DFT results

CoNiVZn (#216)
functional: r²SCAN
calculated band gap Eg of the nonmetallic spin channel: 0.29 eV

FrMnCmSe3 (#63)
functional: r2SCAN+rVV10
centroid of the occupied Se 4p PDOS (E_VBM = 0): -1.92 eV

hafnium lead carbide MAX phase
functional: r²SCAN
bare plasma frequency ωpl: 5.35 eV
root mean square (RMS) electron velocity on the Fermi surface: 7.29 ×10⁵ m/s
ρ0λ product: 13.2 ×10⁻¹⁶ Ω m²
lowest plasma frequency ωp: 3.01 eV
maximum plasma frequency: 6.20 eV
ρ0λ along the best axis: 9.94 ×10⁻¹⁶ Ω m²

Cu5Au6In (P2/m)
functional: r²SCAN
unscreened Drude ħω_p: 7.80 eV
minimum Drude plasma frequency over polarization directions: 7.58 eV
plasmonic quality factor −ε1/ε2 at 633 nm: 2.2
solar absorptance αs (opaque): 20 %
fraction of daylight transmitted by a 10-nm-thick film: 47 %
spectral extent of optical hyperbolicity: 0.00 eV

Sc6Pd5 (Cmmm)
functional: r²SCAN
lightness (L*): 75
CIE a*: 0.00
CIE 1976 b* coordinate: 29
C* (CIELAB color): 29

Si (silicon) (#74)
functional: r²SCAN
average net Bader charge per Si atom: 0.00 e

LaLi2N4Tc (#31)
functional: r2SCAN shifted to the HSE06 gap
threshold energy for direct absorption of 1 per micrometer: 2.95 eV
calculated offset of the absorption onset above the band gap: 0.10 eV
threshold energy for direct absorption of 10 per micrometer: 3.07 eV
α_dir(589 nm): 0.00 per μm
η_max of an ideal 0.5 μm thick solar cell (direct transitions only): 5.1 %

Cs2Pd(NO3)4 (P21/c)
functional: r²SCAN
2p orbital population per O atom (occupied states): 4.5
centroid of the occupied O 2p PDOS (E_VBM = 0): -4.04 eV

TbZn3As3 (P63/mmc)
functional: r2SCAN shifted to the HSE06 gap
static refractive index n(0): 3.52
electronic part of the relative permittivity (εel): 12.4
real refractive index (589 nm): 4.60
optical birefringence (λ → ∞): 0.019
birefringence at 589 nm: 0.617
threshold energy for direct absorption of 1 per micrometer: 1.74 eV

lammerite (Cu3(AsO4)2) (P21/c)
functional: r2SCAN+U
net magnetic moment μ: 0.00 μB/atom

Pb2LaAgS4 (Cmcm)
functional: r2SCAN+rVV10
average net Bader charge per Ag atom: 0.34 e
average net Bader charge per Pb atom: 1.06 e
average net Bader charge per La atom: 1.93 e
average net Bader charge per S atom: -1.10 e

C16H13ClOS (#9)
functional: r2SCAN+rVV10
ΔEf: -0.06 eV per atom